Formula & Space group & System & Method & Remark & Result & experimental value \\
\hline
orthorhombic KLaTi2O6 & Amm2 & - & GGA-PBE & - & lattice constant a 7.869 Å; unit cell dimension b 5.584 Å; lattice constant c 5.600 Å; density ρ 4.990 g/cm^3; mean NN distance 2.072 Å; minimum first-shell coordination distance d_min of O 1.901 Å & - \\
tetragonal CdZrO2Br2 & P4mm & cell parameters taken from PbZrO2Br2 & PBE+rVV10L & - & orientationally averaged effective hole mass (harmonic average) 1.638 m_0 & - \\
hexagonal TaNb4P5 & P-6m2 & under biaxial strain of +2% in the (0001) plane & PET-MAD-S 1.6 (machine-learned potential) & - & total energy per atom referenced to zero strain 10.90 meV per atom; direction-averaged in-plane stress σip (positive for tension) 5.384 GPa & - \\
WSeTe & - & two-dimensional crystal & r²SCAN & doubtful & electron affinity χ 3.3 eV & - \\
TiWO4 & I-4m2 & - & PET-MAD-S 1.6 (machine-learned potential) & - & V/N 11 Å^3/atom & - \\
trigonal In2NSb & P3m1 & - & GGA-PBEsol & - & density of states within about 0.2 eV of the Fermi energy 0.392 states/eV per atom; mean Fermi velocity ⟨vF⟩ 4.829 10⁵ m/s & - \\
B1 NbC & - & - & GGA-PBE & - & K0 304 GPa & bulk modulus = 307 GPa (initial value from lattice parameter compression, shock-based marker pressure scale, high-pressure X-ray diffraction) \\
YAl2 & Fd-3m & - & GGA-PBE & - & K0 80 GPa & bulk modulus = 80 GPa \\
Al4TeSeS2 & P3m1 & - & HSE & - & calculated Eg^dir 1.917 eV & - \\
trigonal Mo2SSe3 & P-3m1 & under biaxial strain of -1.5% in the (0001) plane & r²SCAN+rVV10 & - & electron band mass 0.57 m_0 & - \\
orthorhombic Pb4SSe3 & Pmm2 & initialized in orthorhombic Pmm2 & LDA & - & V/N 26 Å^3/atom & - \\
Li3As & P63/mmc & - & AM05 & doubtful: it includes the strain energy of another functional's geometry & E_form -0.7 eV per atom & formation enthalpy = -340 kJ/mol \\
GeBiSbTe4 & R3m & - & rev-vdW-DF2 & - & lattice constant a 4.321 Å; lattice constant c 41.35 Å; density ρ 6.809 g/cm^3; mean NN distance 3.023 Å; minimum first-shell coordination distance d_min of Bi 3.091 Å; longest Bi bond length in the first coordination shell 3.221 Å & - \\
monoclinic TlCr2CoO6 & C2/m & - & PBE+U & - & E_form -1.7 eV per atom & - \\
trigonal In3GaTe2Se2 & P3m1 & uniaxial strain ε = -2% along [1-100] & r²SCAN+D3(BJ) & - & lattice constant a 4.052 Å; lattice constant c 34.54 Å; density ρ 5.524 g/cm^3; mean NN distance 2.666 Å; minimum first-shell coordination distance d_min of In 2.600 Å; longest In bond length in the first coordination shell 2.797 Å & - \\
orthorhombic TiMo2 & Fmmm & - & r²SCAN & - & density of states within about 0.2 eV of the Fermi energy 0.945 states/eV per atom; mean Fermi velocity ⟨vF⟩ 4.760 10⁵ m/s & - \\